Computed values

* unpassivated, adsorbate-free Si(001) surface, 2×1, reaction SiH2Cl2(g) → SiHCl2* + H* (dissociative adsorption) at the two atoms of one dimer (bare Si and bare Si), periodic surface cell, 2.36 nm²: transition-state theory on RPBE//r2SCAN+rVV10 (remark: r2SCAN+rVV10 missed its lab check on barriers) base-10 logarithm of the per-site rate (s⁻¹, per free site) of barrier crossing from the gas at 1 Torr and 400 °C -1.9, base-10 logarithm of the per-site rate (s⁻¹, per free site) of barrier crossing from the gas at 1 Torr and 600 °C -1.1, base-10 logarithm of the per-site rate (s⁻¹, per free site) of barrier crossing from the gas at 1 Torr and 800 °C -0.6, base-10 logarithm of the per-site rate (s⁻¹, per free site) of barrier crossing from the gas at 1 Torr and 1000 °C -0.2